Simulation summary

We ran r2SCAN on P on Te's site next to interstitial H in zinc-blende CdTe (space group F-43m) (charge 0, atom: Cd with 1 P at 2.54 Å and 3 Te at 2.87 Å, 2.5 Å from the defect) and found that its Bader charge of Cd (ground state) is 0.61 e and its change in the Bader charge of Cd (from the perfect crystal) is 0.01 e.

We ran r2SCAN on an oxygen–cadmium defect pair (O_P–Cd_In) in zinc blende indium(III) phosphide (charge 0, atom: Cd with 3 P at 2.54 Å and 1 O at 2.69 Å, part of the defect) (remark: HSE06 may give another structure) and found that its Bader charge of Cd (ground state) is 0.68 e.

When a cadmium dopant on a titanium site (Cd_Ti) in titanium monocarbide (space group Fm-3m, no. 225) is calculated with r2SCAN, the Bader charge of Cd is 0.90 e, the magnetic moment of Cd is 0 μB and the shortest Cd-C distance is 2.29 Å.

When cadmium diffusion via vacancies in trimolybdenum silicide (space group Pm-3n, no. 223) (substitutional on the Mo site, paired with V_Mo) is calculated with r2SCAN, the Bader charge of Cd (at the transition state) is -0.03 e, the magnetic moment of Cd (at the transition state) is 0 μB, the relaxation volume (at the transition state) is 3.0 Å³, the shortest Cd-Mo distance (at the transition state) is 2.63 Å and the shortest Cd-Si distance (at the transition state) is 2.65 Å.

We ran r2SCAN on a cadmium dopant on a carbon site (Cd_C) in tantalum monocarbide (space group Fm-3m, no. 225) and found that its Bader charge of Cd is -0.62 e, its magnetic moment of Cd is 0 μB, its relaxation volume is 16.3 Å³, its shortest Cd-Ta distance is 2.51 Å and its shortest Cd-C distance is 3.16 Å.